Calculated properties

When HF with trifluoroacetic acid, 250 °C, 15000 Pa is calculated with B3LYP-D3(BJ) (remark: the pressure is the additive's, beside 1,000 Pa of HF), the helper's saddle-point energy on nitride is -0.45 eV and the transition state energy on oxide with the additive is 0.26 eV.

When the PtSmGe (210) surface (Pnma, no. 62) is calculated with r2SCAN, the surface energy is 1.27 J/m².

When PbCl2 (Fm-3m) is calculated with r2SCAN, the shear modulus is 13 GPa and the Young's modulus of elasticity is 35 GPa. In the lab, PbCl2 (orthorhombic, Pnma) shows a shear modulus of 10.24 GPa (298 K, Hill average of single-crystal constants, Brillouin scattering elastic constants).

We ran BEEF-vdW on PdRhTe2 (P-3m1) and found that its net magnetic moment μ is 0.00 Bohr magnetons per atom.

When BeYCsSe3 (Cmcm, no. 63) is calculated with r2SCAN, the net magnetic moment μ is 0.00 Bohr magnetons per atom.

When Fe2La3Si2Se (I4/mmm, no. 139) is calculated with r2SCAN, the theoretical density is 5.85 g/cm³, the decomposition energy (negative if stable) is 115 meV/atom, the cohesive energy is 5.00 eV/atom and the D(EF) is 0.80 per eV per atom.

We ran r²SCAN+rVV10 on ordered CsI0.25Cl0.75 (Im-3m, no. 229) and found that its hole self-trapping energy is 0.75 eV and its single-particle level of the hole polaron measured from the VBM is 2.53 eV.

When TlCsF2 (P2_1/m, no. 11) is calculated with HSE06, the computed minimum direct band gap is 4.97 eV.

We ran r²SCAN+rVV10 on Zr11Te8 (P2/m) and found that its theoretical density is 6.56 g/cm³, its decomposition energy (negative if stable) is 46 meV/atom, its cohesive energy is 5.41 eV/atom and its D(EF) is 0.50 per eV per atom.

We ran VASP (PBEsol) on WS2 grown in a hydrogen ambient (10^−3.5 bar, 600 °C, anion share 0.85) with Ta at a doping level of 10^20.7 cm⁻³ and given a post-growth anneal at 425 °C (remark: hydrogen from H2 or its compound with the anion, whichever gives it the lower chemical potential) and found that its log10 of the free hole concentration p in cm⁻³ is 20.70 and its dopant supersaturation is 0.0745 eV.

When WSc6O12 (R-3, no. 148) is calculated with r2SCAN, the formation energy per atom is -3.56 eV/atom. Experiment gives it a formation enthalpy of -6577.2 kJ/mol.

We ran G0W0 with the Wannier-Mott model (from r²SCAN) on K2Ge2O3 (I213) (remark: with the binding by the Wannier-Mott model) and found that its computed G0W0+BSE optical gap is 3.20 eV.

We ran our DFT code (LDA) on Au on H-terminated 1-atomic-layer Si on GaP(110) and found that its electron barrier height is 2.04 eV, its midgap state density (log10) is 13.68 per eV and cm² and its index of interface behavior S is 0.39.

We ran RPBE on the Sn2InPt2 (0001) surface (P6_3/mmc, no. 194) and found that its RPBE-calculated carbon adsorption energy ΔE_C* is 4.58 eV, its *CH3 adsorption energy ΔE from RPBE is 0.96 eV and its ΔE_C* − ΔE_CH3* from RPBE is 3.63 eV.

When In2HgSe4 (I-42m, no. 121) is calculated with a search for surface states (r²SCAN), the computed part of the energy gap Eg taken up by surface states is 0.09 eV, the computed extent of occupied surface states into the band gap is 0.09 eV and the computed energy depth to which empty surface states extend into the bandgap is 0.00 eV.

When fluorite-type SrF2 is calculated with r²SCAN+U, the formation energy per atom is -4.25 eV/atom. When it is measured, the formation enthalpy is -290.9 kcal/mol (CaF2 type, 298 K).